formula & symmetry & method & real part of the relative permittivity at 633 nm & ε$_{2}$ at 633 nm \\
\hline
FePS & Pmn21 & r²SCAN & 16 & 10 \\